First-principles data

compound, system, method, remark, result
amorphous-phase In2O3, "O atom (bonded to 3 In; 2.44 Å from the defect) at an O vacancy (charge +2; the missing O was bonded to 3 In; nearest metals In at 2.1 Å, In at 2.2 Å, In at 2.4 Å, In at 2.8 Å and In at 3.3 Å)", HSE06 on r2SCAN geometries, such values missed their lab check; a learned potential made the glass, quadrupole coupling C_Q of ¹⁷O 6.02 MHz
a-InGaZnO (In:Ga:Zn = 2:3:1), "O atom (bonded to 1 In and 2 Ga at 1.80 to 2.10 Å), defect-free, melt-quenched sample 6", LAK on r2SCAN geometries, such values missed their lab check; a learned potential made the glass, quadrupole coupling C_Q of ¹⁷O 4.40 MHz
amorphous ternary oxide containing gallium and zinc in a mole ratio of 1 to 2, "O atom (bonded to 1 Ga and 3 Zn; 2.94 Å from the defect) at an O vacancy holding two H (charge +2; as one H on metal and a hydroxyl; the missing O was bonded to 1 Ga and 3 Zn; nearest metals Zn at 1.7 Å, Zn at 2.0 Å, Zn at 2.9 Å, Ga at 3.0 Å and Zn at 3.1 Å)", HSE06 on r2SCAN geometries, such values missed their lab check; a learned potential made the glass; includes a lasting rearrangement of the glass, quadrupole coupling C_Q of ¹⁷O 4.70 MHz
amorphous Ga2O3, "O atom (bonded to 4 Ga; 3.67 Å from the defect) at an O vacancy holding one H (charge -1; as H on metal; the missing O was bonded to 3 Ga; nearest metals Ga at 1.5 Å, Ga at 1.7 Å, Ga at 2.0 Å, Ga at 3.1 Å and Ga at 3.3 Å)", HSE06 on r2SCAN geometries, such values missed their lab check; a learned potential made the glass; metals trap two of the electrons, quadrupole coupling C_Q of ¹⁷O 1.48 MHz
amorphous In-Ga-Zn oxide (In:Ga:Zn = 1:2:1), "O atom (bonded to 1 In, 1 Ga and 2 Zn; to 1 In, 1 Ga and 1 Zn without the defect; 3.97 Å from the defect) at interstitial H (charge -1; as H on metal; nearest metals Ga at 1.6 Å, Zn at 2.2 Å, Zn at 2.6 Å, Ga at 3.1 Å and Ga at 3.2 Å)", LAK on r2SCAN geometries, such values missed their lab check; a learned potential made the glass; usually not the lowest form at this charge; includes a lasting rearrangement of the glass, quadrupole coupling C_Q of ¹⁷O 4.54 MHz
amorphous In-Ga-Zn oxide (In:Ga:Zn = 5:1:3), "O atom (bonded to 4 In; 2.97 Å from the defect) at an O vacancy holding one H (charge -1; as H on metal; the missing O was bonded to 3 In and 1 Zn; nearest metals In at 1.6 Å, In at 2.0 Å, Zn at 2.1 Å, In at 2.7 Å and In at 3.4 Å)", LAK on r2SCAN geometries, "such values missed their lab check; a learned potential made the glass; it may ionize in a larger cell; metals trap two of the electrons, and in HSE06 such forms are almost never as stable as charge +1", quadrupole coupling C_Q of ¹⁷O 2.71 MHz
amorphous ternary oxide containing indium and gallium in a mole ratio of 3 to 1, "O atom (bonded to 2 In and 1 Ga at 1.89 to 2.21 Å), defect-free, melt-quenched sample 6", r2SCAN with semicore states, such values missed their lab check; a learned potential made the glass, quadrupole coupling C_Q of ¹⁷O 4.05 MHz
a-InGaZnO (In:Ga:Zn = 2:1:2), "O atom (bonded to 1 In, 1 Ga and 1 Zn; 3.69 Å from the defect) at an O vacancy with one H 2.2 Å away (charge -1; as H on metal; the missing O was bonded to 2 In and 1 Zn; the metals nearest to the vacant site are Zn at 1.7 Å, In at 2.0 Å, In at 2.4 Å, Zn at 2.9 Å and Ga at 3.5 Å)", r²SCAN, "such values missed their lab check; a learned potential made the glass; metals trap two of the electrons, and in HSE06 such forms are almost never as stable as charge +1", quadrupole coupling C_Q of ¹⁷O 4.84 MHz; field-gradient asymmetry η 0.86
amorphous ternary oxide containing gallium and zinc in a mole ratio of 2 to 1, "O atom (bonded to 2 Ga and 1 Zn; 3.63 Å from the defect) at interstitial H (charge +1; as a hydroxyl; nearest metals Ga at 2.4 Å, Ga at 2.4 Å, Ga at 2.6 Å, Ga at 2.9 Å and Ga at 2.9 Å)", r²SCAN, such values missed their lab check; a learned potential made the glass; includes a lasting rearrangement of the glass, quadrupole coupling C_Q of ¹⁷O 6.21 MHz; field-gradient asymmetry η 0.33
amorphous In-Ga-Zn oxide (In:Ga:Zn = 3:2:1), "O atom (neighbours Zn at 2.08 Å (which has 4 O), In at 2.15 Å (6 O), In at 2.18 Å (6 O), In at 2.23 Å (6 O); 2.7 Å from the defect) at an O vacancy (charge +2; the missing O was bonded to 1 Ga and 3 Zn; nearest metals Zn at 2.4 Å, Zn at 2.5 Å, Zn at 2.6 Å, Ga at 2.7 Å and In at 3.1 Å)", LAK on r2SCAN geometries, such values missed their lab check; a learned potential made the glass, quadrupole coupling C_Q of ¹⁷O -2.02 MHz; field-gradient asymmetry η 0.19
amorphous ternary oxide containing gallium and zinc in a mole ratio of 1 to 5, "O atom (bonded to 1 Ga and 3 Zn at 1.86 to 2.10 Å), defect-free, melt-quenched sample 6", r2SCAN with semicore states, "such values missed their lab check; a learned potential made the glass; the sign means little, as η is near 1", quadrupole coupling C_Q of ¹⁷O 2.83 MHz
amorphous ternary oxide containing indium and gallium in a mole ratio of 1 to 5, "O atom (bonded to 3 Ga; to 2 Ga without the defect; 3.98 Å from the defect) at interstitial H (charge +1; as a hydroxyl; nearest metals Ga at 2.5 Å, Ga at 2.6 Å, In at 2.8 Å, Ga at 2.8 Å and Ga at 2.8 Å)", r²SCAN, such values missed their lab check; a learned potential made the glass; includes a lasting rearrangement of the glass, quadrupole coupling C_Q of ¹⁷O 5.18 MHz; field-gradient asymmetry η 0.82
amorphous ternary oxide containing indium and gallium in a mole ratio of 1 to 1, "O atom (bonded to 1 In and 2 Ga; 3.40 Å from the defect) at an O vacancy holding two H (charge +2; as one H on metal and a hydroxyl; the missing O was bonded to 3 Ga; nearest metals Ga at 1.9 Å, Ga at 2.0 Å, Ga at 2.4 Å, In at 3.3 Å and Ga at 3.3 Å)", LAK on r2SCAN geometries, such values missed their lab check; a learned potential made the glass, quadrupole coupling C_Q of ¹⁷O 4.81 MHz
amorphous ternary oxide containing indium and gallium in a mole ratio of 2 to 1, "O atom (bonded to 2 In and 1 Ga; 3.85 Å from the defect) at interstitial H (charge -1; as a hydroxyl; nearest metals Ga at 2.4 Å, In at 2.5 Å, In at 2.7 Å, In at 2.9 Å and In at 3.0 Å)", HSE06 on r2SCAN geometries, "such values missed their lab check; a learned potential made the glass; the structure isn't a minimum in HSE06; it may ionize in a larger cell; metals trap two of the electrons, and in HSE06 such forms are almost never as stable as charge +1", quadrupole coupling C_Q of ¹⁷O 5.06 MHz
amorphous In-Ga-Zn oxide (In:Ga:Zn = 5:1:6), "O atom (bonded to 2 In, 1 Ga and 1 Zn; 3.26 Å from the defect) at interstitial H (charge -1; as a hydroxyl; nearest metals Zn at 2.3 Å, Zn at 2.6 Å, In at 2.7 Å, In at 2.9 Å and In at 2.9 Å)", LAK on r2SCAN geometries, "such values missed their lab check; a learned potential made the glass; it may ionize in a larger cell; metals trap two of the electrons, and in HSE06 such forms are almost never as stable as charge +1; includes a lasting rearrangement of the glass", quadrupole coupling C_Q of ¹⁷O -2.85 MHz
amorphous ternary oxide containing indium and gallium in a mole ratio of 1 to 2, "O atom (bonded to 3 In at 2.10 to 2.11 Å), defect-free, melt-quenched sample 6", LAK on r2SCAN geometries, such values missed their lab check; a learned potential made the glass, quadrupole coupling C_Q of ¹⁷O 2.69 MHz
amorphous Ga-Zn oxide (Ga:Zn = 5:1), "O atom (bonded to 2 Ga and 1 Zn at 1.84 to 1.99 Å), defect-free, quenched sample 4", LAK on r2SCAN geometries, such values missed their lab check; a learned potential made the glass, quadrupole coupling C_Q of ¹⁷O 5.80 MHz
a-InGaZnO4 at a low density of 5.24 g/cm³, "O atom (bonded to 2 In, 1 Ga and 1 Zn; 2.93 Å from the defect) at an O vacancy (charge +2; the missing O was bonded to 1 In, 1 Ga and 1 Zn; nearest metals Ga at 2.4 Å, In at 2.5 Å, Zn at 2.6 Å, Ga at 2.8 Å and Zn at 3.3 Å)", LAK on r2SCAN geometries, such values missed their lab check; a learned potential made the glass, quadrupole coupling C_Q of ¹⁷O 2.78 MHz
a-InGaZnO (In:Ga:Zn = 10:1:1), "O atom (bonded to 4 In; 3.64 Å from the defect) at an O vacancy holding two H (charge +2; as one H on metal and a hydroxyl; the missing O was bonded to 2 In and 1 Ga; nearest metals Ga at 1.8 Å, In at 2.0 Å, In at 2.3 Å, In at 3.2 Å and In at 3.5 Å)", LAK on r2SCAN geometries, such values missed their lab check; a learned potential made the glass, quadrupole coupling C_Q of ¹⁷O 1.56 MHz
amorphous In-Zn oxide (In:Zn = 2:1), "O atom (bonded to 2 In and 1 Zn; 3.56 Å from the defect) at an O vacancy with one H 4.4 Å away (charge -1; as H on metal; the missing O was bonded to 2 In and 2 Zn; the metals nearest to the vacant site are In at 1.8 Å, In at 2.0 Å, Zn at 2.2 Å, Zn at 3.2 Å and In at 3.5 Å)", r²SCAN, "such values missed their lab check; a learned potential made the glass; the structure isn't a minimum in HSE06; it may ionize in a larger cell; metals trap two of the electrons, and in HSE06 such forms are almost never as stable as charge +1", quadrupole coupling C_Q of ¹⁷O 4.95 MHz; field-gradient asymmetry η 0.32
amorphous In-Ga-Zn oxide (In:Ga:Zn = 1:4:1), "O atom (neighbours Ga at 1.81 Å (which has 4 O), Zn at 1.88 Å (4 O), Zn at 2.05 Å (4 O); 2.63 Å from the defect) at an O vacancy (charge +2; the missing O was bonded to 2 In and 1 Ga; nearest metals In at 2.3 Å, Ga at 2.7 Å, In at 2.8 Å, Ga at 3.1 Å and Ga at 3.3 Å)", LAK on r2SCAN geometries, such values missed their lab check; a learned potential made the glass, quadrupole coupling C_Q of ¹⁷O -4.88 MHz; field-gradient asymmetry η 0.70
amorphous ternary oxide containing indium and zinc in a mole ratio of 1 to 2, "O atom (bonded to 1 In and 3 Zn; 3.91 Å from the defect) at interstitial H (charge +1; as a hydroxyl; nearest metals Zn at 2.3 Å, Zn at 2.5 Å, Zn at 2.5 Å, In at 2.6 Å and Zn at 2.7 Å)", r²SCAN, such values missed their lab check; a learned potential made the glass, quadrupole coupling C_Q of ¹⁷O 1.63 MHz; field-gradient asymmetry η 0.23
amorphous ternary oxide containing indium and zinc in a mole ratio of 1 to 5, "O atom (bonded to 4 Zn at 1.95 to 2.09 Å), defect-free, melt-quenched sample 4", LAK on r2SCAN geometries, such values missed their lab check; a learned potential made the glass, quadrupole coupling C_Q of ¹⁷O -3.34 MHz
a-InGaZnO (In:Ga:Zn = 2:1:3), "O atom (bonded to 2 In, 1 Ga and 1 Zn; 3.63 Å from the defect) at interstitial H (charge +1; as a hydroxyl; nearest metals Ga at 2.4 Å, In at 2.5 Å, Zn at 2.6 Å, Zn at 2.7 Å and In at 3.2 Å)", HSE06 on r2SCAN geometries, such values missed their lab check; a learned potential made the glass; includes a lasting rearrangement of the glass, quadrupole coupling C_Q of ¹⁷O 2.46 MHz